{"formula": "Mn₂CoZn", "sg": "F4̄3m", "xc": "DFT-PBEsol", "remark": "doubtful", "enthalpy of formation [eV atom⁻¹]": 0.04}
{"formula": "Cd₃Ga₂GeO₈", "sg": "Cm", "case": "neutral gallium-on-cadmium antisite (site 1 of 3), 28-atom supercell, referenced to the pure elements", "xc": "DFT-HSE06", "remark": "doubtful: it includes the strain energy of another functional's geometry", "formation enthalpy [eV]": -1.92}